DFT (PBEsol) gives the point defect Rh_Ga× (site 3 of 3) in Sr2Rh3CuGa4 (P-4m2, No. 115) (30-atom cell, from the pure elements) an E_form of 1.46 eV.
DFT-LDA predicts that the point defect V_Cd× (site 6 of 6) in Cd3HgS4 (P1, No. 1) (32-atom cell, from the pure elements) (remark: doubtful: it includes the strain energy of another functional's geometry) has an E_form of 4.18 eV.
r²SCAN+rVV10 gives the point defect Ge_i× in Y2Ni4SnGe3 (P-4m2, No. 115) (30-atom cell, from the pure elements) an E_form of 2.41 eV.
optB88-vdW predicts that the point defect W_Ti× in TiWB2 (Amm2, No. 38) (28-atom cell, from the pure elements) (remark: doubtful: it includes the strain energy of another functional's geometry) has an E_form of 1.39 eV.